DFT (LDA) run on GePt₂Si (No. 26) finished: DOS within ~0.4 eV of EF = 0.256 states/eV per atom
DFT-PBEsol run on dipalladium silicide (No. 225), gold incorporated on the palladium sublattice (Au_Pd), 1 in 16 (remark: doubtful: the average over energy may be far from the value at the Fermi level itself, and can even change the other way) finished: DOS within ~0.4 eV of EF = 0.469 states/eV per atom
rSCAN run on LaPd₂Si₂ (No. 139), aluminum incorporated on the silicon sublattice (Al_Si), under +1.5% of biaxial strain in the (001) plane, 25% Al finished: DOS within ~0.4 eV of EF = 0.562 states/eV per atom
DFT-PBE run on monoclinic Cr₅Te₈ finished: DOS within ~0.4 eV of EF = 0.391 states/eV per atom, spin polarization around the Fermi energy = 61.64 %, highest spin moment of any atom = 3.046 μB
DFT-PBE run on C₅Hf₄Zr (No. 166), tungsten incorporated on the hafnium sublattice (W_Hf) (site 1 of 2), 8.33% W finished: DOS within ~0.4 eV of EF = 0.192 states/eV per atom
WC run on As₃W₂ (No. 12), silicon incorporated on the arsenic sublattice (Si_As) (site 2 of 3), 16.7% Si finished: DOS within ~0.4 eV of EF = 0.422 states/eV per atom
DFT-PBE run on AsNb₂P (No. 44), neutral vacancy on the niobium sublattice (V_Nb) (next to 4 As and 2 P), under +2% of biaxial strain in the (001) plane ({001} on the underlying tetragonal axes), 36-atom cell finished: DOS within ~0.4 eV of EF = 0.450 states/eV per atom
DFT-PBEsol run on Au₂In₃Sn (No. 160) finished: DOS within ~0.4 eV of EF = 0.361 states/eV per atom
DFT-PBE run on HfZr3Mn8 (P3m1) finished: DOS within ~0.4 eV of EF = 1.243 states/eV per atom, spin polarization around the Fermi energy = 14.88 %, highest spin moment of any atom = 1.030 μB
LAK run on germanium (No. 206) finished: DOS within ~0.4 eV of EF = 0.144 states/eV per atom
DFT-PBE run on Hf₃N₄Zr (No. 123), neutral vacancy on the nitrogen sublattice (V_N) (next to 5 Hf and 1 Zr), 32-atom cell finished: DOS within ~0.4 eV of EF = 0.323 states/eV per atom
PBE+D3 run on Cu (Fm-3m) finished: DOS within ~0.4 eV of EF = 0.283 states/eV per atom
revPBE run on AgAl₆CoCu₂ (No. 156) finished: DOS within ~0.4 eV of EF = 0.221 states/eV per atom
DFT-r2SCAN run on CaGe₂Pd₂ (No. 139) finished: DOS within ~0.4 eV of EF = 0.493 states/eV per atom
DFT (LDA) run on NaPt3B (P6/mmm), neutral B vacancy, 30-atom cell finished: DOS within ~0.4 eV of EF = 0.361 states/eV per atom
DFT-PBEsol run on Si₄TaTi (No. 5) finished: DOS within ~0.4 eV of EF = 0.411 states/eV per atom
DFT-r2SCAN run on Mn2Co3Ni3 (P-4m2), Cu substituting for Ni (next to 4 Co, 4 Mn and 4 Ni), 16.7% Cu finished: DOS within ~0.4 eV of EF = 0.721 states/eV per atom, spin polarization around the Fermi energy = -51.28 %, net spin magnetization integrated over the cell = 28.2 μB, highest spin moment of any atom = 3.620 μB
optB86b-vdW run on Al₃Cu₂ (No. 164), mercury incorporated on the aluminum sublattice (Hg_Al) (11-fold site), under +1.6% of biaxial strain in the (0001) plane, 1 in 27 finished: DOS within ~0.4 eV of EF = 0.291 states/eV per atom
r2SCAN+D3(BJ)-ATM run on Pt₃S₂Se₄ (No. 164) finished: DOS within ~0.4 eV of EF = 0.175 states/eV per atom
DFT-PBEsol run on La2Pd3IrGe4 (P4mm) finished: DOS within ~0.4 eV of EF = 0.589 states/eV per atom
DFT (LDA) run on Mo₃S₈W (No. 6) finished: DOS within ~0.4 eV of EF = 0.321 states/eV per atom
LAK run on Li₂Sn₅ (No. 127), bismuth incorporated on the tin sublattice (Bi_Sn) (site 2 of 2), 5% Bi (remark: doubtful) finished: DOS within ~0.4 eV of EF = 0.380 states/eV per atom
rVV10 run on As₃SeZr₂ (No. 99), neutral vacancy on the arsenic sublattice (V_As) (5-fold site), 24-atom cell finished: DOS within ~0.4 eV of EF = 0.338 states/eV per atom
PBE+D3(BJ) run on CuPt-ordered Ga2AsSb (R3m), neutral As vacancy, 28-atom cell finished: DOS within ~0.4 eV of EF = 0.253 states/eV per atom